ordered Cs0.75Rb0.25Br2 [Cm] by hybrid DFT (HSE06) → mean nearest-neighbour (NN) distance of cesium for a coordination number of 8 3.758 angstrom, mean nearest-neighbour (NN) distance of rubidium for a coordination number of 8 3.690 angstrom